Computed values

Compound, Case, Functional, Remark, Mean length of the bonds involved in the stretch [Å]
"hydroxylated α-cristobalite SiO₂(101) (single silanols, 4.9 OH/nm²)", "band of the Si-O stretch of OH bonded to Si (the lower in wavenumber of 2 such; 2 modes per cell) at the reacting site after the step O-SiMe3* + Sn(NMe2)4 → O-Sn(NMe2)3* + SiMe3(NMe2) (earlier: SiMe3(NMe2) binds at O-H and loses NMe2 as HNMe2), cell area 1.6 nm²", GGA-PBEsol, the product may have lower forms, 1.637